Simulation summary

Compound; Case; Method; Remark; Surface excess stress per side of the slab, parallel to the 7.17 Å cell axis (negative if compressive) [N/m]; Half the slab's total excess 2D stress perpendicular to the 7.17 Å lattice vector (tensile positive) [N/m]; Absolute excess shear stress per surface along the 7.17 Å lattice vector [N/m]
a free-standing (111) film of 5 cation layers cut from polar orthorhombic (Pca21) ZrO2; polar axis c, 1×2 cell, with 3 × (F⁻ added on the positive face and O replaced by F on the negative face) per 92 Å² cell; r2SCAN+rVV10; "not checked against measurements; includes the effect of the field from its faces' net charge"; 4.88; 3.22; 0.19